Calculated properties

tetragonal ordered Ga₀.₆Al₀.₄N in I4̄m2, no. 119, lead-for-gallium substitution (site 2 of 2), 1 in 15 by PW91 (remark: doubtful: the moment doesn't fit the electron count, so bands are partly filled on this k-mesh) → cell spin magnetic moment 0.799 μB, maximum spin magnetic moment on a single atom 0.099 μB